Compound  Space group  Functional  Atomic volume [A^3/atom]
trigonal RaFeTeO6  P312  r2SCAN+U  15.5
trigonal GdYPI2  P3m1  r2SCAN+rVV10  30.9
triclinic CoMnS3  P-1  r²SCAN  16.5
CaAlGeF  P4/nmm  r²SCAN  17.9